At the r2SCAN+D3(BJ) level, Sc3AsSe3Te3 (R3m) shows a V/N of 26 Å³ per atom. At the DFT-r2SCAN level, ordered Sn0.25Ge0.125Si0.625 (Cmm2) shows a V/N of 24 Å³ per atom. At the OFR2 level, AlLa2Y (P4/mmm) shows a V/N of 30 Å³ per atom. At the DFT-r2SCAN level, YPd2Al (P63/mmc) (at 12 GPa) (remark: without LO-TO splitting) shows an ω_max(Γ) of 330 cm⁻¹.